DFT results

formula & symmetry & theory & remark & energy of mixing from Be3HgS4 and Be3CdS4 in the P-43m structure [meV/atom] \\
\hline
cubic Be$_{6}$CdHgS$_{8}$ & #216 & AM05 & doubtful: it includes the strain energy of another functional's geometry & -0.025 \\